DFT results

| crystal | symmetry | system | functional | remark | result | measured |
|---|---|---|---|---|---|---|
| FeVO4 | Cmcm | (112) surface | DFT (r2SCAN) | - | surface energy 0.61 J/m² | - |
| Sc₂C | P-3m1, #164 | - | r²SCAN, intrinsic part, bands filled at 300 K | without its moments | spin Hall conductivity in r2SCAN with the spin along its own flow 15 ħ/e S/cm; spin Hall conductivity in r2SCAN -15 ħ/e S/cm | - |
| Hf₃SnO₈ | P2, #3 | - | an optimally tuned hybrid (PBE-based) | - | tuned share of exact exchange at short range 26.2 %; spread of the Wannier function that it's tuned on 1.01 Å² | - |
| 8H-SiC | - | - | r²SCAN+rVV10 | - | shear modulus 203 GPa; Young's modulus 470 GPa | SiC (phase not stated): shear modulus = 200 GPa (ceramic); SiC (α (hexagonal), P63mc): Young's modulus = 440 GPa |
| La₄Pt₃Zn | Pmm2, #25 | - | Eliashberg theory (on r²SCAN's linear response, with PBEsol's spin-orbit correction) | - | Sommerfeld coefficient γ in r2SCAN, with any correction for spin-orbit coupling 21.02 mJ/(mol K²); superconducting temperature by anisotropic Eliashberg theory in r2SCAN, with any correction for spin-orbit coupling 0.7 K; electron-phonon coupling λ in r2SCAN, with any correction for spin-orbit coupling 0.52; superconducting temperature by isotropic Eliashberg theory in r2SCAN, with any correction for spin-orbit coupling 0.7 K; London penetration depth without defects in r2SCAN, with any correction for spin-orbit coupling 67 nm; coherence length without defects in r2SCAN, with any correction for spin-orbit coupling 539 nm | - |
| η-Hf₃N₂ | - | - | DFT (r2SCAN) | - | formation energy -1.64 eV per atom | - |
| α-MnMoO4-type CrVO4 | C2/m | - | r²SCAN+U | - | largest atomic moment 2.34 μB; magnetisation 0.00 T; lead of parallel spins over the best other order -3 meV per magnetic atom | CrVO4 (Cmcm): ordered moment = 2.1 μB (for Cr, 4.2 K) |
| YB₆ | Pm-3m, #221 | - | DFT-PBEsol | - | density 3.77 g/cm³; energy above competing phases 54 meV/atom; states at Fermi level 0.12 per eV per atom | density = 3.72 g/cm³ (288 K) |
| In3S4 | P-43m | - | r²SCAN+rVV10, from the optical spectrum | - | plasma energy of the free electrons 3.02 eV | - |
| Cu₂Ga₂Te₃S | C2, #5 | - | DFT (r2SCAN) | - | lattice thermal conductivity in its best direction at 300 K by the Boltzmann equation in r2SCAN 7.45 W/(m K) | - |
| CaHgO2 | R-3m | - | r²SCAN+rVV10 | - | volume 16.9 Å³ per atom | - |
| La₂ZnPdO₆ | P2₁/c, #14 | - | DFT (r2SCAN) | - | formation energy -2.42 eV per atom | - |